DFT results

rev-vdW-DF2 predicts that the bond scission of adsorbed CH3N(C)CHCN(CH2)CH3 that gives CH3N(C)CHCN(CH)CH3* and H* on cobalt (0001) has a length of the breaking C-H bond in the transition state of 1.62 Å, a ν_imag of the transition state (magnitude, slab frozen) of 787 cm⁻¹, a q_Bader(ads) at the TS of -1.02 e and a ZPE(TS) − ZPE(reactant state) of -0.15 eV.

ωB97M-V/C-PCM//B3LYP-D4 predicts that the Si-O bond-breaking step in wet etching of SiO2 (modeled by the Si(OH)3-OSi(OH)3 cluster) by liquid water (3 further explicit waters, in pure water, associative path) (remark: this method missed its lab check) has a ΔG‡ at 25 °C (maximum rise in G from the reactants or any prior minimum) of 86.3 kJ mol⁻¹ and a lg(k/s⁻¹) per bond from Eyring theory in pure H2O at 25 °C of -2.3.

rev-vdW-DF2//r²SCAN+rVV10 gives the removal of one surface atom as H2O(g) on hydroxylated anatase-phase TiO2(001), 4.7 terminal OH per nm², after adsorbing 1.6 HCl per nm² (1.28 nm² cell) (remark: not checked against measurements; an upper bound) a lowest removal energy found among the sites, with any ligands supplied by the surface of 0.78 eV.

rev-vdW-DF2 predicts that SiBr2Cl_ads → SiBrCl_ads + Br_ads on silicon-terminated tetragonal WSi2(112) has a length of the breaking Si-Br bond in the transition state of 2.77 Å, a ν_imag of the transition state (magnitude, slab frozen) of 13 cm⁻¹, a q_Bader(ads) at the TS of -0.60 e and a ZPE(TS) − ZPE(reactant state) of -0.02 eV.

r2SCAN gives the antiphase boundary on (110) in InAs in F-43m (after sliding sideways from the ideal structure, under 2% tensile biaxial strain in the plane) a dilatation normal to the fault plane of 0.044 Å.

LDA on r²SCAN+rVV10 geometries predicts that a free-standing (111) film of 5 cation layers cut from cubic P-43m ZrO2 (in-plane lattice relaxed, with areas as cut, bare, held to its symmetry) (remark: not checked against measurements) has an energy of the parent bulk crystal relative to the bulk monoclinic (P21/c) phase of 65.1 meV per cation.

HSE06 on r²SCAN geometries gives a Ga atom (bonded to 4 O; 2.95 Å from the defect) at an O vacancy holding one H (charge +1; as H on metal; the missing O was bonded to 3 Ga; nearest metals Ga at 1.8 Å, Ga at 2.3 Å, Ga at 2.8 Å, Ga at 3.0 Å and Ga at 3.1 Å) in amorphous In-Ga-Zn oxide (In:Ga:Zn = 1:4:1) (remark: such values missed their lab check; a learned potential made the glass) a C_Q(⁷¹Ga) of 23.8 MHz.

B2GP-PLYP-D3(BJ)//ωB97X-D3(BJ) predicts that dissociative electron attachment to gas-phase MoCl(CO)2 yielding Cl⁻ and Mo(CO)2 (remark: not checked against measurements; a ground state's spin is unsure) has a thermodynamic threshold (T = 0 K) of 0.66 eV.